Computed values

Crystal  Symmetry  Case  Functional  Remark  Surface energy [J/m^2]
Zn<sub>2</sub>TiZr  P4/mmm, tetragonal  (101) surface  r2SCAN  -  2.1
CoAg<sub>18</sub>N<sub>6</sub>Se<sub>5</sub>O<sub>18</sub>  P3, trigonal  (1-10) surface  r2SCAN  -  0.5
ZrNiIr  P63/mmc  (21-30) surface, no spin  r2SCAN  -  2.2
ScAgSe<sub>2</sub>  P3m1, trigonal  (01-11) surface  r²SCAN+rVV10  -  0.5
SnNb<sub>2</sub>  I4/mmm, tetragonal  (105) surface  r2SCAN  -  1.9
PdRu<sub>3</sub>Nd<sub>2</sub>  R-3m, rhombohedral  (0001) surface  r2SCAN  -  1.4
Al<sub>2</sub>ZnHf  P4/mmm, tetragonal  (111) surface  r2SCAN  -  1.7
In<sub>32</sub>PdAs<sub>7</sub>P<sub>24</sub>  Cm, monoclinic  (010) surface  r²SCAN+rVV10  -  0.8
Al<sub>2</sub>Nb<sub>3</sub>C  P4<sub>1</sub>32, cubic  (310) surface  r2SCAN  -  2.6
Pt<sub>4</sub>Ni<sub>3</sub>  R3, rhombohedral  (0001) surface  r2SCAN  -  1.7
Ir<sub>4</sub>CrV<sub>3</sub>  Cmmm, orthorhombic  (201) surface  r2SCAN  -  2.8
NbAs (niobium arsenide)  I4<sub>1</sub>md, tetragonal  (110) surface  PBEsol  -  2.2
tetragonal tungsten bronze Ta<sub>5</sub>Ba<sub>3</sub>O<sub>15</sub>  -  (110) surface  r2SCAN  -  1.2
Cu5Au7  P4/mmm  (001) surface  r2SCAN  -  0.9
AlIn<sub>3</sub>P<sub>4</sub>  P-43m, cubic  (210) surface  r²SCAN+rVV10  -  1.2
AgGeSiP3  Cm  (11-1) surface  r2SCAN  -  0.5
MgGa<sub>2</sub>S<sub>4</sub> (magnesium thiogallate)  Imma, orthorhombic  (011) surface  r2SCAN  may be polar  1.0
Al<sub>8</sub>Ge  I4/mmm, tetragonal  (301) surface  r2SCAN  -  0.8
CuFeO3  R-3  (2-1-13) surface  r²SCAN+U  perhaps lowered by a distortion  1.5
Fe<sub>4</sub>Si  I4/m, tetragonal  (110) surface  r2SCAN  -  2.3
Zr<sub>8</sub>Mg  Cmcm, orthorhombic  (331) surface  PBEsol  -  1.6
Pd<sub>2</sub>LaLi  Pmmn, orthorhombic  (110) surface  r2SCAN  -  0.9
ZrTi4N  C2/c  (310) surface  r2SCAN  -  2.2
Ta4Os  R-3m  (0001) surface  r2SCAN  -  3.0
Y4AsTe3  Cmmm  (010) surface  r2SCAN  -  0.5
Ba2SrTeO6  R-3  (10-11) surface  r2SCAN  perhaps lowered by a distortion  1.1
HgCu<sub>2</sub>SiTe<sub>2</sub>Se<sub>2</sub>  C2, monoclinic  (110) surface  r²SCAN+rVV10  -  0.5
Heusler GaTiFe<sub>2</sub>  -  (110) surface  r2SCAN  -  1.8
PtMg<sub>7</sub>Bi<sub>16</sub>O<sub>48</sub>  Fmmm, orthorhombic  (010) surface  r2SCAN  -  0.9
CsSbI<sub>4</sub>  C2/c, monoclinic  (20-1) surface  r²SCAN+rVV10  -  0.2
InSbSe  Pnma  (201) surface  r²SCAN+rVV10  may be polar  0.6
SnSrLi<sub>2</sub>Te<sub>4</sub>  I-42m, tetragonal  (100) surface  r2SCAN  -  0.3